r²SCAN+rVV10 run on Zn4SeS3 (R3m) finished: D_calc = 4.51 g cm⁻³, decomposition energy (negative if stable) = 10 meV/atom, cohesive energy per atom = 3.25 eV per atom
GGA-PBEsol run on Ba3Ti2O6 (I4/mmm) finished: D_calc = 5.96 g cm⁻³, decomposition energy (negative if stable) = 22 meV/atom, density of states at the Fermi energy = 0.42 per eV per atom
r2SCAN meta-GGA run on YbMgAu (Pnma) finished: D_calc = 9.60 g cm⁻³, decomposition energy (negative if stable) = -75 meV/atom, cohesive energy per atom = 3.12 eV per atom, density of states at the Fermi energy = 0.74 per eV per atom
r2SCAN meta-GGA run on Sr3Ru2O7 (Ccce) finished: D_calc = 6.09 g cm⁻³, decomposition energy (negative if stable) = -1 meV/atom, cohesive energy per atom = 5.39 eV per atom, density of states at the Fermi energy = 0.24 per eV per atom
r2SCAN meta-GGA run on Ti2W (P-3m1) finished: D_calc = 9.48 g cm⁻³, decomposition energy (negative if stable) = 47 meV/atom, density of states at the Fermi energy = 1.02 per eV per atom
r2SCAN meta-GGA run on Co3Al3Si (R-3m) finished: D_calc = 5.47 g cm⁻³, decomposition energy (negative if stable) = 93 meV/atom, cohesive energy per atom = 4.64 eV per atom, density of states at the Fermi energy = 0.36 per eV per atom
r²SCAN0 run on Ca16RuSi7O32 (Cm) finished: D_calc = 3.14 g cm⁻³, decomposition energy (negative if stable) = 30 meV/atom
r2SCAN meta-GGA run on Y3Pt4Si4 (Immm) finished: D_calc = 9.91 g cm⁻³, decomposition energy (negative if stable) = 62 meV/atom, cohesive energy per atom = 6.05 eV per atom, density of states at the Fermi energy = 0.31 per eV per atom
r²SCAN+rVV10 run on CsAg2BiS3 (P21/c) finished: D_calc = 5.92 g cm⁻³, decomposition energy (negative if stable) = -2 meV/atom, cohesive energy per atom = 3.28 eV per atom
r²SCAN+rVV10 run on La2(CN2)3 (C2/m) finished: D_calc = 4.06 g cm⁻³, decomposition energy (negative if stable) = -321 meV/atom, cohesive energy per atom = 6.44 eV per atom
r²SCAN+rVV10 run on SrMg2In2 (I4/mmm) finished: D_calc = 4.38 g cm⁻³, decomposition energy (negative if stable) = -1 meV/atom, cohesive energy per atom = 2.55 eV per atom, density of states at the Fermi energy = 0.53 per eV per atom
r2SCAN meta-GGA run on ordered Ag2Te0.5Se0.5 (P21) finished: D_calc = 7.61 g cm⁻³, cohesive energy per atom = 2.81 eV per atom
r²SCAN+rVV10 run on Ga2AlN3 (Cmc21) finished: D_calc = 5.25 g cm⁻³, decomposition energy (negative if stable) = 1 meV/atom, cohesive energy per atom = 5.07 eV per atom
r2SCAN meta-GGA run on ZrTaSi (Pnma) finished: D_calc = 9.27 g cm⁻³, decomposition energy (negative if stable) = -44 meV/atom, cohesive energy per atom = 6.89 eV per atom, density of states at the Fermi energy = 0.53 per eV per atom
r²SCAN+rVV10 run on EuErTe2 (R-3m) finished: D_calc = 7.82 g cm⁻³, decomposition energy (negative if stable) = -2 meV/atom, density of states at the Fermi energy = 0.42 per eV per atom
r2SCAN meta-GGA run on Cs8Cd7FeIn8F48 (Cm) finished: D_calc = 4.83 g cm⁻³, decomposition energy (negative if stable) = 5 meV/atom, cohesive energy per atom = 3.88 eV per atom
r²SCAN+rVV10 run on perovskite CaTiO3 (Pnma) finished: D_calc = 4.09 g cm⁻³, decomposition energy (negative if stable) = -40 meV/atom, cohesive energy per atom = 6.64 eV per atom [measured: density 4020 kg/m³ (perovskite)]
r2SCAN meta-GGA run on SrAl2Si2O8 (C2/c) finished: D_calc = 3.07 g cm⁻³, decomposition energy (negative if stable) = 8 meV/atom, cohesive energy per atom = 6.42 eV per atom [measured: density 3.08 g/cm³ (monocelsian)]
r2SCAN meta-GGA run on zinc blende CoN, non-spin-polarized finished: D_calc = 6.47 g cm⁻³, cohesive energy per atom = 4.62 eV per atom, density of states at the Fermi energy = 0.704 per eV per atom
r2SCAN meta-GGA run on Sc12MgCo5 (Immm) finished: D_calc = 4.01 g cm⁻³, decomposition energy (negative if stable) = 48 meV/atom, cohesive energy per atom = 4.23 eV per atom, density of states at the Fermi energy = 0.82 per eV per atom
r2SCAN meta-GGA run on Li4Hf2Si3O12 (R-3c) finished: D_calc = 4.41 g cm⁻³, decomposition energy (negative if stable) = 91 meV/atom, cohesive energy per atom = 6.20 eV per atom
r²SCAN+rVV10 run on CsYZnTe3 (Cmcm) finished: D_calc = 5.21 g cm⁻³, decomposition energy (negative if stable) = -20 meV/atom, cohesive energy per atom = 3.70 eV per atom [measured: density 5.229 g/cm³ (orthorhombic, 153 K, X-ray density)]
r2SCAN meta-GGA run on La2NiSb2 (P63/mmc) finished: D_calc = 6.84 g cm⁻³, decomposition energy (negative if stable) = 53 meV/atom, cohesive energy per atom = 4.69 eV per atom, density of states at the Fermi energy = 0.17 per eV per atom
r2SCAN meta-GGA run on NiIrSi (F-43m) finished: D_calc = 11.50 g cm⁻³, decomposition energy (negative if stable) = -10 meV/atom, cohesive energy per atom = 6.04 eV per atom, density of states at the Fermi energy = 0.39 per eV per atom
r2SCAN meta-GGA run on Sc2InTe4 (Cmcm) finished: D_calc = 5.69 g cm⁻³, decomposition energy (negative if stable) = 100 meV/atom, cohesive energy per atom = 3.86 eV per atom, density of states at the Fermi energy = 0.18 per eV per atom
r²SCAN+rVV10 run on BaInSb (P3m1) finished: D_calc = 5.79 g cm⁻³, decomposition energy (negative if stable) = 65 meV/atom, cohesive energy per atom = 3.41 eV per atom
r2SCAN meta-GGA run on LiRh2Bi (Fm-3m) finished: D_calc = 11.25 g cm⁻³, decomposition energy (negative if stable) = 17 meV/atom, cohesive energy per atom = 3.98 eV per atom, density of states at the Fermi energy = 0.52 per eV per atom
r2SCAN meta-GGA run on Pd13S2 (P-1) finished: D_calc = 10.42 g cm⁻³, decomposition energy (negative if stable) = 41 meV/atom, cohesive energy per atom = 4.05 eV per atom, density of states at the Fermi energy = 0.57 per eV per atom
r²SCAN+U run on KV4O9 (Pc) finished: D_calc = 3.24 g cm⁻³, decomposition energy (negative if stable) = 57 meV/atom
r²SCANh run on Zn8Al15VO32 (R-3m) finished: D_calc = 4.69 g cm⁻³, decomposition energy (negative if stable) = 4 meV/atom
r²SCAN+rVV10 run on Sr4LaO(BO3)3 (Cm) finished: D_calc = 4.36 g cm⁻³, decomposition energy (negative if stable) = 16 meV/atom, cohesive energy per atom = 6.48 eV per atom
r²SCAN+rVV10 run on Ag3TeS (P21/c) finished: D_calc = 7.57 g cm⁻³, decomposition energy (negative if stable) = 87 meV/atom, cohesive energy per atom = 3.02 eV per atom, density of states at the Fermi energy = 0.55 per eV per atom